Q: What does r2SCAN give for the (111) face of orthorhombic Ni₄PtCu [Amm2, No. 38]?
A: The surface formation energy is 2.2 J/m².

Task: estimate the HSE06 result for orthorhombic RbTlI₂Br₂ [Ama2, No. 40].
Answer: total magnetic moment per atom 0.0 Bohr magnetons per atom

Q: What does LDA give for Nb2MoSi2 [P4/mbm] (compare: mixture)?
A: The V0 (LDA) is 14.82 A^3/atom and the E_f (LDA) is -0.600 eV/atom.

Task: estimate the r2SCAN result for tetragonal Sc₃PdH₄ [P4/mmm, No. 123].
Answer: modulus of rigidity 54 GPa and modulus of elasticity in tension 138 GPa

Q: What does r2SCAN give for triclinic VMoCoAgZnSi [P1, No. 1]?
A: The D_calc is 8.42 g/cc, the E_hull (compound itself excluded from the hull) is 91 meV atom⁻¹, the E_coh is 4.24 eV/atom and the density of states at the Fermi level is 0.50 per eV per atom.

Task: estimate the r²SCAN+rVV10 result for tetragonal WMoO₅ [I-42d, No. 122].
Answer: highest magnetic moment on any atom 0.06 μ_B, μ_0M_s 0.00 T and abs((N_↑ − N_↓)/(N_↑ + N_↓)) at EF 0.00 %

Task: estimate the r²SCAN+rVV10 result for monoclinic IrPtSnSiSb [P2₁, No. 4].
Answer: cell volume per atom 19 A^3/atom

Task: estimate the r²SCAN+rVV10 result for orthorhombic Cu₂ZnSnO₄ [Cmcm, No. 63].
Answer: cell volume per atom 12 A^3/atom

Q: What does the learned potential PET-MAD, at its own relaxed structure and not DFT's give for tetragonal Sc₂C₃ [I4/mmm, No. 139]?
A: The MLIP-relaxed volume is 11.38 A^3/atom, the MLIP formation energy (MLIP-relaxed structures) is -0.469 eV/atom and the energy relative to competing phases from a machine-learning potential at its own optimized geometries is 57 meV atom⁻¹.

Q: What does r2SCAN give for orthorhombic VRuAs [Pnma, No. 62]?
A: The D_calc is 8.60 g/cc, the E_coh is 5.06 eV/atom and the density of states at the Fermi level is 0.145 per eV per atom.

Task: estimate the r2SCAN result for rhombohedral CdCoS₂ [R3m, No. 160].
Answer: total magnetic moment per atom 0.0 Bohr magnetons per atom

Task: estimate the r²SCAN+rVV10 result for In2SnO4 [P4212].
Answer: cell volume per atom 15 A^3/atom

Q: What does r2SCAN give for the (301) face of orthorhombic CaCr₂S₄ [Pnma, No. 62] (remark: may be polar)?
A: The surface formation energy is 0.9 J/m².

Task: estimate the r²SCAN+U result for NiF2 [Pbcn].
Answer: E_f -2.3 eV/atom
Measurements on NiF2 (P42/mnm) find a formation enthalpy of -651.5 kJ/mol (298 K).

Q: What does r2SCAN give for orthorhombic CmCoSi [Pnma, No. 62]?
A: The E_f is -0.5 eV/atom.

Task: estimate the r2SCAN result for monoclinic Cu₄MgO₃ [P2/c, No. 13].
Answer: cell volume per atom 12 A^3/atom